Computed values

Compound, Symmetry, Method, Mean atomic volume [A^3/atom]
rhombohedral Ba2GePt6Sb, R-3m, DFT-r2SCAN, 23
monoclinic Nb4Pd4Pt3, C2/m, DFT-r2SCAN, 16
Hg2SeO2F2, P2/c, r2SCAN+rVV10, 17
Tl3Ba2NpTe6, C2/m, r2SCAN+rVV10, 38
triclinic AuCl5Fe, P-1, r2SCAN+U+rVV10, 26
Nb6VIn, Pm-3, DFT-r2SCAN, 18
monoclinic CuLi2NpSe4, P2/m, DFT-r2SCAN, 21
K2MgBeP2, Ibam, r2SCAN+rVV10, 22
orthorhombic La5P2Sn2, Cmce, r2SCAN+rVV10, 29
tetragonal Hf4InRu5, P4/mmm, DFT-r2SCAN, 17
V4AlGeC2, P-6m2, DFT-r2SCAN, 12
triclinic CsMnO18P6, P-1, r2SCAN+U, 16